DFT results

With r2SCAN+rVV10, we obtain for an inhibitor layer of aniline (bound by aniline + OH* → C6H6N* + H2O) on hydroxylated wurtzite ZnO(0001), with 5.6 bridging OH per nm² (1.44 nm² cell, 0.7 molecules per nm²) a mean surface-adsorbate N-Zn bond length of 1.96 Å, a mean charge of a molecule's largest adsorbed fragment from Bader analysis of -0.69 e and a dipole moment change per cell with respect to the uninhibited surface (positive end outward = positive) of -0.49 e Å.